Compound, Case, Theory, Remark, Work function [eV]
TNSe (Ta2NiSe5), two-dimensional structure, GGA-PBEsol, -, 4.95
ordered Ti0.5Zr0.5SeTe, two-dimensional structure, BLYP, doubtful, 4.65
HfPtS2Te2, two-dimensional structure, r²SCAN, doubtful, 4.55
tungsten disulphide (WS2), two-dimensional structure, GGA-PBE, -, 5.68
NbSSe, "sheet, +1.5% uniaxial strain in its plane, at right angles to a shortest lattice vector, other dimensions held", RPBE+SOC, doubtful, 5.55
FeSe, sheet, r²SCAN, doubtful, 4.47
ZrSnSe3Te, sheet, GGA-PBE, doubtful, 5.30
NbSe8W3, two-dimensional structure, r²SCAN, -, 5.42
ordered ReTe1.5S0.5, two-dimensional structure, PBE+SOC, doubtful, 4.18
TiSSe, sheet, GGA-PBE, doubtful, 5.47
MoReSe4, sheet, GGA-PBE, -, 4.27
titanium(III) chloride (TiCl3), two-dimensional structure, GGA-PBE, -, 5.18
ordered ZnSe0.5Te0.5, two-dimensional structure, GGA-PBEsol, -, 4.68
ReSeTe, two-dimensional structure, GGA-PBEsol, -, 3.69
WVSe3Te, sheet, LDA, doubtful, 5.58
As2Ga3N, two-dimensional structure, GGA-PBE, doubtful, 4.77
CrSSe, two-dimensional structure, GGA-PBEsol, doubtful, 5.41
carbon (C), "two-dimensional structure, isotropic in-plane strain of -1.2%", GGA-PBEsol, doubtful, 4.21
TaSe2, "sheet, -2% biaxial strain in its plane", GGA-PBE, -, 5.49
titanium(IV) telluride (TiTe2), two-dimensional structure, GGA-PBEsol, -, 4.87
Se4TaW, two-dimensional structure, LDA, -, 5.66
TaTe4W, "two-dimensional structure, isotropic in-plane strain of +2%", GGA-PBEsol, -, 4.95
BiP, sheet, GGA-PBEsol, doubtful, 3.77
ordered HfSTe0.75Se0.25, "two-dimensional structure, lattice parameters set to Ti4S4Te3Se values", LDA, -, 4.77